DFT results

[optB88-vdW//rev-vdW-DF2] CH₃ on Mo(110) with 4.5 preadsorbed N(CH₃)₂ per nm², 1.12 nm² surface supercell (remark: the same calculation in rev-vdW-DF2 missed its lab check on clean surfaces; the layer rearranges into a higher form than its reference, and a lower one may exist): adsorption energy E_ads (negative = bound) = -2.11 eV, change in adsorbate binding energy from the clean surface (positive = weakened, negative = strengthened) = 0.46 eV
[r²SCAN+rVV10//rev-vdW-DF2] SiH₃CH₃ adsorbed on Co/Si-terminated CoSi(100) precovered with 0.6 iPr-dad per nm², 1.56 nm² cell, iPr-dad: 1,4-diisopropyl-1,4-diazabutadiene (remark: the same calculation in rev-vdW-DF2 missed its lab check on clean surfaces; the energy of spin polarization is rev-vdW-DF2's; an adsorbed state may be short-lived; it may split as it lands; the slab's lower magnetic state isn't used): adsorption energy E_ads (negative = bound) = -1.45 eV